DFT results

Crystal  System  Theory  Remark  Adsorption energy (negative if bound) [eV]
AlMe3 adsorbed on α-cristobalite SiO2(101) with 4.9 Cl per nm²  intact molecule, surface coverage 0.61 nm^-2  CCSD(T)-corrected RPA+rSE//r2SCAN+rVV10  not checked against measurements; counts from the monomer, though the vapour can be largely dimers; at best metastable, as a reacted form is lower in r2SCAN+rVV10  -0.38